Crystal & Space group & Method & Result \\
\hline
calcium gold fluoride (CaAu$_2$F$_8$) & I422, #97 & DFT-r2SCAN & elastic stiffness C11 51.6 GPa; elastic stiffness C12 31.3 GPa; elastic stiffness C13 30.3 GPa; elastic stiffness C33 73.8 GPa; elastic stiffness C44 22.4 GPa; elastic stiffness C66 23.0 GPa \\
platinum manganese silicide (Pt$_2$MnSi) & Cmcm, #63 & DFT-r2SCAN & elastic stiffness C11 201 GPa; elastic stiffness C12 156 GPa; elastic stiffness C13 153 GPa; elastic stiffness C22 250 GPa; elastic stiffness C23 131 GPa; elastic stiffness C33 377 GPa \\
La6YAl2 & C2/m & DFT-r2SCAN & elastic stiffness C11 57.1 GPa; elastic stiffness C12 25.6 GPa; elastic stiffness C13 22.2 GPa; elastic stiffness C22 56.8 GPa; elastic stiffness C23 18.4 GPa; elastic stiffness C33 50.4 GPa \\
Ba2YHfO6 & Fm-3m & DFT-r2SCAN & elastic stiffness C11 262 GPa; elastic stiffness C12 60.9 GPa; elastic stiffness C44 52.9 GPa \\
intermetallic Pd$_4$Au$_3$Zn$_2$ & C2/m, #12 & DFT-r2SCAN & elastic stiffness C44 52.9 GPa; elastic stiffness C55 29.5 GPa; elastic stiffness C66 58.8 GPa; elastic stiffness C15 9.7 GPa; elastic stiffness C25 -0.4 GPa; elastic stiffness C35 -17.3 GPa \\
barium strontium tin antimonide (Ba$_2$SrSn$_2$Sb$_4$) & C2/m, #12 & r2SCAN+rVV10 & elastic stiffness C11 46.8 GPa; elastic stiffness C12 17.4 GPa; elastic stiffness C13 11.9 GPa; elastic stiffness C22 65.5 GPa; elastic stiffness C23 36.1 GPa; elastic stiffness C33 41.3 GPa \\
calcium gold antimonide (CaAuSb) & P6$_3$/mmc, #194 & DFT-r2SCAN & elastic stiffness C11 143 GPa; elastic stiffness C12 78.9 GPa; elastic stiffness C13 21.7 GPa; elastic stiffness C33 66.1 GPa; elastic stiffness C44 19.4 GPa \\
intermetallic Y$_2$CoZn$_3$ & Cm, #8 & DFT-r2SCAN & elastic stiffness C11 95.7 GPa; elastic stiffness C12 49.8 GPa; elastic stiffness C13 48.2 GPa; elastic stiffness C22 135 GPa; elastic stiffness C23 58.2 GPa; elastic stiffness C33 107 GPa \\
MoP$_2$O$_7$ & P2$_1$/c, #14 & r2SCAN+U & elastic stiffness C46 -16.3 GPa \\
FeV2O6 & C2/c & r2SCAN+U & elastic stiffness C11 112 GPa; elastic stiffness C12 49.0 GPa; elastic stiffness C13 44.4 GPa; elastic stiffness C22 86.9 GPa; elastic stiffness C23 36.6 GPa; elastic stiffness C33 112 GPa \\
La$_4$Bi$_2$PTe & P2/m, #10 & r2SCAN+rVV10 & elastic stiffness C11 104 GPa; elastic stiffness C12 32.2 GPa; elastic stiffness C13 46.1 GPa; elastic stiffness C22 105 GPa; elastic stiffness C23 46.5 GPa; elastic stiffness C33 90.8 GPa \\
MgFeB4 & Pbam & DFT-r2SCAN & elastic stiffness C44 144 GPa; elastic stiffness C55 141 GPa; elastic stiffness C66 225 GPa \\